{"formula": "hcp Co", "sg": "P63/mmc", "case": "substitutional Ag dopant, under -1.2% of biaxial strain in the (0001) plane, 2.78% Ag", "xc": "DFT-PBEsol", "a [Å]": 2.425, "lattice parameter c [Å]": 4.026, "⟨d⟩ from the doped site to its 12 NNs [Å]": 2.500, "change in average atomic volume [%]": 0.964}
{"formula": "ZrMoIr2Si2", "sg": "Pmn21", "case": "(100)-oriented surface, 7.6 Å film", "xc": "DFT-PBEsol", "work function [eV]": 4.63}
{"formula": "Cd2ZnSTe2", "sg": "P3m1", "case": "(11-20)-oriented surface, 4.3 Å film", "xc": "DFT-PBEsol", "mean distance to the closest neighbouring atom [Å]": 2.508, "vertical distance between the film's topmost and bottommost nuclei [Å]": 3.059, "separation of the closest pair of atoms [Å]": 2.445}
{"formula": "Cu3AgI4", "sg": "P-43m", "xc": "DFT-PBEsol", "formation enthalpy [eV per atom]": -0.29}
{"formula": "ordered Ga0.8Al0.2Sb", "sg": "R3m", "xc": "PET-OMat-S+D3(BJ) (machine-learned potential)", "formation enthalpy [eV per atom]": -0.08}
{"formula": "Zr2Ta3", "sg": "R-3m", "case": "(0001)-oriented surface, 9.8 Å film", "xc": "DFT-PBE", "mean density of states in a window of roughly ±0.2 eV centred on E_F [states/eV per atom]": 1.460}
{"formula": "ordered Sn0.5Ge0.5S0.5Te0.5", "sg": "R3m", "case": "(11-20)-oriented surface, 4.2 Å film", "xc": "HSE06@PBE", "conduction band minimum below the vacuum level [eV]": 3.61}
{"formula": "WZ InP", "case": "(11-20)-oriented surface, 10.4 Å film", "expt.": "InP (F-43m): surface energy = 0.86 J/m² (single crystal, (110) face, indentation bend fracture)", "xc": "Vashishta (force field)", "surface energy γ [J/m2]": 0.52}